Simulation summary

HSE06 on r2SCAN geometries run on amorphous InGaZnO4 (cooled at 270 K/ps), O vacancy holding one H (charge 0; as H on metal; the missing O was bonded to 1 In, 1 Ga and 2 Zn; nearest metals Ga at 1.8 Å, Zn at 2.1 Å, In at 2.4 Å, Zn at 2.6 Å and Ga at 2.6 Å) (remark: not checked against measurements; a learned potential made the glass; this form is never the stable one in HSE06) finished: standard deviation of the whole ESR pattern from In, Ga and H hyperfine splittings = 181.1 mT, standard deviation of the whole ESR pattern from In, Ga and H hyperfine splittings (without the nucleus that adds most) = 45.6 mT, participation ratio of the spin (as a share of a cell of about 170 atoms) = 0.046